{"formula": "LaAg2Al10", "sg": "Fmmm, No. 69", "xc": "r2SCAN meta-GGA", "worst-axis ρ_0λ [×10⁻¹⁶ Ω m²]": 17.7}